DFT results

Formula, Space group, Method, Result, experiment
LaMg5Ag2, Immm, DFT (r2SCAN), resistivity at 300 K (a) 14 μΩ cm; resistivity at 300 K (b) 24 μΩ cm; resistivity at 300 K (c) 16 μΩ cm, -
SrRh4As2, P42/mnm, DFT (r2SCAN), resistivity at 300 K (a) 50 μΩ cm; resistivity at 300 K (c) 13 μΩ cm, -
ordered Hf₀.₅Ti₀.₅N, No. 141, DFT (r2SCAN), resistivity at 300 K (a) 24 μΩ cm; resistivity at 300 K (c) 32 μΩ cm, -
Ba₂Bi, No. 139, PBEsol+SOC, resistivity at 300 K (a) 130 μΩ cm; resistivity at 300 K (c) 1200 μΩ cm, -
Y3HfN4, Cmmm, PBEsol+SOC, resistivity at 300 K (a) 14 μΩ cm; resistivity at 300 K (b) 15 μΩ cm; resistivity at 300 K (c) 14 μΩ cm, -
Y₂VIr₃, No. 166, DFT (r2SCAN), resistivity at 300 K (a) 21 μΩ cm; resistivity at 300 K (c) 12 μΩ cm, -
Hf₆RhSb₂, No. 189, DFT (r2SCAN), resistivity at 300 K (a) 130 μΩ cm; resistivity at 300 K (c) 19 μΩ cm, -
Ta₄AlC₃ MAX phase, -, DFT (r2SCAN), resistivity at 300 K (a) 44 μΩ cm; resistivity at 300 K (c) 68 μΩ cm, "resistivity 35.4 μΩ cm (α, 273 K)"
Sc₂In₂N, No. 166, DFT (r2SCAN), resistivity at 300 K (a) 16 μΩ cm; resistivity at 300 K (c) 86 μΩ cm, -
Sm2Pd2Cd, P4/mbm, DFT (r2SCAN), resistivity at 300 K (a) 38 μΩ cm; resistivity at 300 K (c) 53 μΩ cm, -
LaPtIn, No. 189, DFT (r2SCAN), resistivity at 300 K (a) 87 μΩ cm; resistivity at 300 K (c) 48 μΩ cm, -
Ni₆BP₂, No. 189, DFT (r2SCAN), resistivity at 300 K (a) 10 μΩ cm; resistivity at 300 K (c) 17 μΩ cm, -